Calculated properties

hexagonal RhIn in P6$_3$/mmc, #194, using the PdIn cell parameters; SCAN+rVV10; density of states within about 0.2 eV of the Fermi level 0.942 states/eV per atom
tetragonal MgCd$_3$Zr$_4$Zn$_4$ in I4mm, #107; r2SCAN+SOC; density of states within about 0.4 eV of the Fermi level 0.508 states/eV per atom; energy of mixing from MgZrZn and CdZrZn in the P4/nmm structure -14.10 meV/atom
tetragonal Zn$_2$GeTe$_4$ in I$\bar{4}$2m, #121; DFT (PBEsol); volume 29.7 Å³/atom
orthorhombic CoTeI in Pmmn, #59, +0.8% strain applied along the [100] axis; hybrid DFT (HSE06); calculated band gap 0.00 eV
rhombohedral InAl$_3$PSb$_3$ in R3m, #160; CAM-B3LYP+SOC; calculated band gap 3.46 eV
hexagonal MoPt$_3$ in P6$_3$/mmc, #194; optB86b-vdW; calculated band gap 0.00 eV
ε-Cu$_3$Sn in Pmmn, #59, under +3% shear between [010] and [100]; DFT (r2SCAN); mean distance to the nearest neighbour 2.602 Å; shortest distance from Cu to its first shell of neighbours 2.578 Å
tetragonal Rh$_2$Ni$_4$In$_2$BC in I4/mmm, #139; optB86b-vdW; density of states within about 0.2 eV of the Fermi level 0.694 states/eV per atom
ZnCd3Te3Se in R3m; DFT (LDA) (remark: doubtful: it includes the strain energy of another functional's geometry); formation energy -0.38 eV/atom
monoclinic ZrPtSTeSe$_2$ in Cm, #8; r2SCAN+D3(BJ); formation energy -0.88 eV/atom
tetragonal LiAg$_4$F$_5$ in I4/m, #87; r2SCANh; calculated smallest direct gap 1.572 eV
tetragonal YScSb$_2$O$_8$ in I$\bar{4}$m2, #119; DFT (r2SCAN); mean electron effective mass 0.43 m_e